Calculated properties

HoReB4 (holmium rhenium boride) (Pbam) by r2SCAN (remark: 4f moments left out) → magnetization M 0.00 Bohr magnetons per atom